Simulation summary

Compound  Space group  System  Theory  Remark  Result
amorphous GeS2  -  one H2 molecule, at one cell's lowest site, centred 3.29 Å from the nearest atom of the undisturbed glass, closest contact H to S 3.15 Å, at rest  r2SCAN+rVV10  a learned potential made the glass  highest harmonic eigenfrequency of the guest with the glass immobilised 4320 1/cm; harmonic vibrational frequency of the guest's 2nd highest mode with the glass atoms frozen 300 1/cm; 3rd highest harmonic frequency of the guest (host atoms fixed) 210 1/cm; 4th highest harmonic frequency from the guest-only partial Hessian 190 1/cm; 5th highest harmonic frequency from the guest-only partial Hessian 140 1/cm; 6th highest harmonic frequency from the guest-only partial Hessian 120 1/cm
gas-phase reaction CH3C(CH3)NC(CH3)O → CH3C(CH3)NCO + CH3  -  -  ωB97M-V//PBE0-D3(BJ)  -  molar reaction enthalpy at 298 K 312.9 kJ mol⁻¹
amorphous In-Zn oxide (In:Zn = 1:3)  -  Zn atom (bonded to 4 O at 1.88 to 2.12 Å), defect-free, quenched sample 3  LAK on r2SCAN geometries  such values missed their lab check; a learned potential made the glass  ⁶⁷Zn quadrupolar coupling constant C_Q 35.8 MHz
reaction Ni(Me-amd)2* → Ni(Me-amd)* + Me-amd* on Al/Ni-terminated NiAl(110)  -  Me-amd: N,N'-dimethylacetamidinate  harmonic transition-state theory on rev-vdW-DF2  this method missed its lab check on barriers; the saddle has no imaginary mode on a rigid slab  log10 of the rate constant of the forward reaction in s⁻¹ at 200 °C 8.2; log10 of the rate constant of the forward reaction in s⁻¹ at 300 °C 9.0; log10 of the rate constant of the forward reaction in s⁻¹ at 400 °C 9.5; log10(k$_{rev}$/s⁻¹) at 300 °C, per site at unit coverages 8.0; reactive sticking coefficient at 300 °C (log10) 0.0
diamond cubic silicon  Fd$\bar{3}$m  platinum–sodium defect pair (Pt$_{\mathrm{Si}}$–Na$_{\mathrm{i}}$), spin magnetic moments of 1 and 0 μB in charge states +2 and +1, respectively  HISS  the spin is unsure; the pair isn't bound at some charges; such values missed their lab check  structural relaxation energy of the q = +2 state from the atomic positions of the q = +1 state 0.17 eV; mean number of phonons emitted (Huang–Rhys factor) on relaxing in charge state +2 from the charge +1 geometry 12; 1D effective phonon energy ħΩ, charge +2, +2/+1 CCD 14 meV; structural relaxation energy of the q = +1 state from the atomic positions of the q = +2 state 0.17 eV; mean number of phonons emitted (Huang–Rhys factor) on relaxing in charge state +1 from the charge +2 geometry 9.5; 1D effective phonon energy ħΩ, charge +1, +2/+1 CCD 18 meV
GaN (gallium nitride)  P6$_{3}$mc  Ga-site vacancy at the screw-type threading dislocation with Burgers vector c, b = [0001], u = [0001], lowest-energy core of those found, linear defect density 1/(10.4 Å)  DFT (r2SCAN)  not checked against measurements  ε(+1/0) − E$_{VBM}$,bulk at the core 1.14 eV; ε(0/-1) − E$_{VBM}$,bulk at the core 1.55 eV; charge transition level ε(+1/0) in the bulk, relative to the VBM 0.06 eV; charge transition level ε(0/-1) in the bulk, relative to the VBM 1.00 eV; charge transition level ε(-1/-2) in the bulk, relative to the VBM 1.33 eV; charge transition level ε(-2/-3) in the bulk, relative to the VBM 1.77 eV
an N dangling bond (backed by two Si) near the interface of Si2N2O on Si(001)  -  0.9 Å into the amorphous Si2N2O from interface 1, total charge 0, reaction: N-H → bare N + H in a nearby bond  HISS  one path at one site in one model; the atom ends bonded to another, not bare; the bonds that change differ from those named; not checked against measurements  back-reaction barrier, E$_{b}$,rev 2.29 eV; ΔE$_{rxn}$ 0.56 eV
clean W(110) surface  -  reaction C2H5S* → C2H4 + SH* at a full inhibitor layer of ethanethiol (bound by EtSH → C2H5S* + ½ H2; 6.1 per nm²), 1.48 nm² of surface per supercell  RPBE//r2SCAN+rVV10  r2SCAN+rVV10 missed its lab check on layers' densities and losses  reaction energy including product desorption 0.45 eV
amorphous MoO3 with 4.1 OH per nm² (a model of molybdenum's native oxide)  -  tricarbonyl(2,3-dimethylbutadiene)ruthenium adsorbed, 1.46 nm² cell, gas at 10 Pa  transition-state theory on optB88-vdW//r2SCAN+rVV10  not checked against measurements; an electron probably moves on adsorption; one patch of a glass that a learned potential made  log10 of the equilibrium fractional coverage by the intact molecule at 250 °C, ignoring reactions -4.5
amorphous HfO2 on monolayer WS2  -  S atom (bonded to 3 W at 2.39 to 2.41 Å and 1 Hf at 2.94 Å; 1.5 Å into the monolayer WS2 from the interface) in a stack  r2SCAN ΔSCF on HSE06+D3(BJ) geometries  atoms' shifts narrowly missed their lab check; one small model of the interface  core-level S 2p binding-energy shift (relative to the mean line inside the monolayer WS2) 0.34 eV
SiFBr$_{2}$⁻ formation by electron attachment to gas-phase SiHFBr$_{2}$ with loss of a neutral hydrogen atom  -  -  B2GP-PLYP-D3(BJ)//ωB97X-D3(BJ)  not checked against measurements  thermodynamic threshold energy at 0 K 0.89 eV
monoclinic gallium oxide  -  zinc atom occupying a gallium lattice site (Zn$_{\mathrm{Ga}}$), charge +1, spin 1, on the Ga site with 4 O at a mean 1.84 Å, about Cs symmetry, nucleus: Zn with 4 O at 1.85 to 2.01 Å, part of the defect, 2.01 Å from the atom with the most spin  hybrid DFT (HSE06)  the isotropic part lacks core polarization  isotropic hyperfine coupling constant of ⁶⁷Zn -12.5 MHz; axial component (A∥ − A$_{iso}$)/2 of the ⁶⁷Zn hyperfine tensor 0.65 MHz
clean C54-TiSi$_{2}$(001)  -  surface Si atom (bonded to 3 Si and 4 Ti, and to Al of the adsorbate; 0.6 Å below the adsorbate-free surface's top heavy atom) beside intact adsorbed AlMe3, at a coverage of 0.64/nm²  r2SCAN on r2SCAN+rVV10 geometries  the thin slab distorts; the surface is metastable, as it has a lower form; a bond of the surface opens  Bader atomic charge q(Si) in the electronic ground state -0.97 e; Q$_{Bader}$ of Si (final state, incl. core-hole charge) -1.88 e
the gas-phase reaction Ni(PMe3)4 → Ni(PMe3)3 + PMe3  -  -  ωB97M-V//PBE0-D3(BJ)  this method missed its lab check  BDE_298 137.7 kJ mol⁻¹; Gibbs free energy of reaction at 298 K and 1 bar 69 kJ mol⁻¹; Gibbs free energy of reaction at 500 K and 1 bar 21 kJ mol⁻¹; Gibbs free energy of reaction at 700 K and 1 bar -25 kJ mol⁻¹
Ru(0001), with a quarter layer of O in hcp hollows (2×2)  -  C atom (bonded to 3 H and B; C-B 1.64 Å) of intact adsorbed BMe3, coverage 0.99 per nm²  RPBE ΔSCF on r2SCAN+rVV10 geometries  not checked against measurements  core-level C 1s binding-energy shift (relative to C bonded to 3 H and B in gaseous BMe3, after adding the adsorbate-free surface's work function) -2.13 eV
F on O's site in amorphous InGaZnO4 (cooled at 3 K/ps)  -  at an O site originally bonded to Ga at 1.85 Å, Zn at 1.97 Å, Zn at 2.14 Å, In at 2.21 Å, Fermi level at the conduction band minimum, against ½F2 and ½O2  DFT (r2SCAN)  a learned potential made the glass; not checked against measurements; one site in one model; includes a lasting rearrangement of the glass  formation energy of the defect in the -1 charge state 1.36 eV
aqueous [BiCl3(H2O)3]  -  octahedral, singlet  B3LYP-D4/C-PCM with 12 explicit outer waters  -  Bi–Cl bond length (avg.) 2.680 angstrom; mean Bi–O(H2O) bond length 2.550 angstrom; no. of H-bonds donated to outer H₂O 6; number of H-bonds accepted by the solute from the outer waters 6
TiCl$_{4}$ on H-terminated 4H-SiC(0001), all top-layer Si dangling bonds capped by H  -  coverage 1.02 × 10¹⁴ cm⁻², molecular state  HSE06-D3//r2SCAN+rVV10  not checked against measurements  ΔE$_{ads}$ (negative means binding) -0.50 eV
FeSi-type ruthenium monosilicide  P2$_{1}$3  boron interstitial defect (B$_{\mathrm{i}}$)  DD-RSH-CAM  this charge state isn't settled  nearest-neighbour B–Si distance, charge state +3 2.04 angstrom; nearest-neighbour B–Si distance, charge state +2 2.04 angstrom
GaCl + H⁻ channel of DEA to gaseous GaHCl  -  -  CCSD(T)//ωB97X-D3(BJ)  not checked against measurements  thermodynamic threshold energy at 0 K 0.21 eV
the gas-phase dissociative ionization e⁻ + ZnHI → ZnH⁺ + I + 2 e⁻  -  -  B2GP-PLYP-D3(BJ)//ωB97X-D3(BJ)  not checked against measurements  thermodynamic threshold energy at 0 K 11.26 eV
gaseous CoCl2(NH3)  -  name: amminedichlorocobalt  PBE0-D3(BJ)//ωB97X-D3(BJ)  not checked against measurements  vertical ionization energy 9.27 eV; adiabatic ionization potential 9.03 eV; vertical EA 1.19 eV; adiabatic electron affinity (anion is a weakly bound complex of fragments) 1.53 eV; VDE (fragmented anion, loosely held together) 2.71 eV
pseudomorphic Pd on TiN(111) with a full monolayer of O on the next N sites  -  -  r2SCAN+rVV10  -  biaxial coherency strain relative to the film's own unstrained face-centered cubic (111) plane (positive in tension) 8.6 %
gas-phase dissociative electron attachment e⁻ + TaF5(NMe3) → TaF4(NMe3)⁻ (as loosely held pieces) + F  -  -  r2SCAN-D4//ωB97X-D3(BJ)  not checked against measurements  thermodynamic threshold energy at 0 K 5.64 eV